[r²SCAN+rVV10//rev-vdW-DF2] CH2CHCH2* + O* → CH2CCH2* + OH* step on the (211) surface of Ir (remark: not checked against measurements): reaction energy (each species adsorbed separately) = 0.42 eV
[r²SCAN on r²SCAN+rVV10 geometries] glassy Na2Si2O5, reaction Si-O + H2O → Si-OH + H-O of one molecule with one Si-O bond, one reaction site chosen for a low transition state: 1.57 Å bond, attacked Si 4-fold coordinated by O, leaving O linked to 1 Si and 3 Na, making angles of 119°, 119° and 120° with the bond (remark: the same calculation in r2SCAN+rVV10 missed its lab check on reaction energies; a learned potential made the glass; other bonds change too; the search is unsure in glasses with a metal; the attacked bond doesn't fully break): reaction energy (from the free gas and the empty glass, negative if favourable) = -0.19 eV